DFT results

Al$_2$GaP$_3$ (space group P3m1), P-site Si (next to 1 Al and 3 Ga), 8.33% Si doping
functional: hybrid DFT (HSE06)
remark: doubtful
net μ$_{spin}$ per cell: 0.000 μB
max. atomic spin moment m$_s$: 0.000 μB

ThZn$_4$ (space group I4/mmm), neutral C interstitial, 25-atom supercell at -1.5% equibiaxial strain parallel to (001), Th-rich growth conditions
functional: DFT (r2SCAN)
formation energy: 1.43 eV

InAl2N3 (space group P3m1), (11-20) surface, 9.8 Å film
functional: BLYP
remark: doubtful: it includes the strain energy of another functional's geometry
E$_{surf}$: 1.25 J/m2

Ge$_3$V (space group Pm$\bar{3}$n), neutral vanadium antisite on the Ge site, supercell size: 32 atoms, chemical potential limit: Ge-rich
functional: PET-OMat-S (machine-learned potential)
formation energy: -1.36 eV

ordered InAs$_{0.5}$Sb$_{0.5}$ (space group P3m1)
functional: PBE+D3
average volume per atom: 32.6 A^3/atom

GeS$_4$Sc$_2$(100) surface (space group I$\bar{4}$m2), 5.2 Å thick
functional: DFT (PBE)
remark: doubtful: it includes the strain energy of another functional's geometry
E$_{surf}$: 0.17 J/m2

ordered Sn$_{0.25}$Si$_{0.625}$Ge$_{0.125}$ (space group P3m1)
functional: DFT (PBEsol)
mean density of states in a window of roughly ±0.4 eV centred on E$_F$: 0.087 states/eV per atom

rock-salt MgS (space group Fm-3m), (110) surface, 9.2 Å film
functional: DFT (PBEsol)
E$_{surf}$: 1.06 J/m2